Formula; Space group; Case; Theory; Remark; Result; measured
monoclinic Ta₄Nb₂C₅; C2/m; -; PBEsol; -; bulk modulus B 279 GPa; -
orthorhombic Co₂NbSe₂; Pnma; -; r²SCAN+rVV10; -; "ρ_calc 7.11 g/cm3; energy relative to the most stable decomposition products 186 meV/atom; cohesive energy Ec 4.88 eV atom⁻¹; electronic density of states at the Fermi level N(EF) 0.33 per eV per atom"; -
orthorhombic Bi₂GeO₅; Cmc2₁; -; G₀W₀@r²SCAN; -; calculated G₀W₀ gap 4.14 eV; Bi2GeO5 (orthorhombic, Cmc21): optical gap = 3.35 eV (powder, nanostructure, from absorption edge near 370 nm, nanosheet microflowers, UV-vis diffuse reflectance)
Ti9C2O4; P-3c1; -; r²SCAN; -; "ρ_calc 5.06 g/cm3; energy relative to the most stable decomposition products 66 meV/atom; cohesive energy Ec 6.39 eV atom⁻¹; electronic density of states at the Fermi level N(EF) 0.45 per eV per atom"; -
Cs8CoAu8I16Br7; P1; -; r²SCAN+rVV10; the magnetic order is undecided; "maximum magnetic moment on an individual atom 2.27 μ_B; magnetisation μ0M 0.02 T; energy by which FM order is favored over the best competing order 0.0 meV per magnetic atom"; -
monoclinic Gd₂PdAl₃; P2₁/m; (2 0 1)-oriented surface; r²SCAN; -; surface formation energy 1.3 J/m^2; -
FeB-type HfSi; Pnma; dilute Zn solute; r²SCAN; -; "solution energy of Zn -0.15 eV; solution enthalpy ΔH_sol of Zn at the solid solubility limit -0.05 eV; volume change per Zn solute atom 2.5 Å³"; -
cubic Ta₃Al; Pm3̄n; (2 1 1)-oriented surface; r²SCAN; on (211), next to Ta; "activation barrier Ea for NH₃(ads) dissociation calculated with the r2SCAN functional 0.73 eV; energy of the NH₃ dissociation transition state with the r2SCAN functional -0.719 eV"; -
orthorhombic bromine nitrate; P2₁2₁2₁; -; HSE06; -; "calculated direct band gap 3.75 eV; calculated band gap with SOC 3.65 eV"; -
cubic Pd₃Se₄; Fd3̄m; (1 1 1)-oriented surface; r²SCAN; -; surface formation energy 0.5 J/m^2; -
orthorhombic TiMnSi₂; Pbam; -; r²SCAN; -; "maximum magnetic moment on an individual atom 1.83 μ_B; magnetisation μ0M 0.00 T; magnitude of the spin polarisation P at the Fermi energy 0.00 %; energy by which FM order is favored over the best competing order -21 meV per magnetic atom"; -
monoclinic HgZn₂Se₃; Cc; -; r²SCAN+D4; -; atomic volume 24 Å³ per atom; -
Ca3Ni2In3; C2/m; (100) surface, no spin; r²SCAN; -; surface formation energy 0.6 J/m^2; -
monoclinic CaSb₂H₂F₁₄; P2₁/c; -; HSE06; -; calculated direct band gap 7.54 eV; -
triclinic Rb₂Te₃O₇; P1̄; (0 0 1)-oriented surface; G₀W₀@r²SCAN, with the vacuum from r²SCAN; about 0.7 eV more on a face of like energy; "electron affinity from one-shot GW 0.89 eV; IP (G0W0, most stable surface) 6.16 eV"; -
Sr3Zn3Ga; C2/m; (20-1) surface; r²SCAN; -; surface formation energy 0.4 J/m^2; -
beta-LuAlB₄; -; -; r²SCAN+rVV10; -; net magnetization 0.0 μB/atom; -
tetragonal Cu₂GaAlSe₄; I4̄; (1 1 0)-oriented surface; r²SCAN+rVV10; -; surface formation energy 0.6 J/m^2; -
hexagonal SrIn₂As₂; P6₃/mmc; -; HSE06; -; calculated direct band gap 0.27 eV; -
triclinic Ni₂SbAsO₆; P1̄; -; r²SCAN+U+rVV10; -; atomic volume 11 Å³ per atom; -
orthorhombic NdNiGe; Pnma; neutral Ni vacancy (VNi), Ni-rich; r²SCAN; -; E_form 0.8 eV; -
trigonal CaMg₂Bi₂; P3̄m1; -; r²SCAN with spin-orbit coupling; -; "Rashba-like share of the spin pattern at the bottom of the conduction band (r2SCAN meta-GGA) 0.00 %; valley splitting Δv of the valence band edge at the r²SCAN level 0.000 meV"; -
Ba8Ca7HgMo8F56; P1; -; r²SCAN+U; the magnetic order is undecided; "maximum magnetic moment on an individual atom 1.73 μ_B; magnetisation μ0M 0.23 T; energy by which FM order is favored over the best competing order 0.0 meV per magnetic atom"; -
tetragonal NiCu₂Zn; P4/mmm; -; r²SCAN; -; average energy of a set of vacancies 1.23 eV; -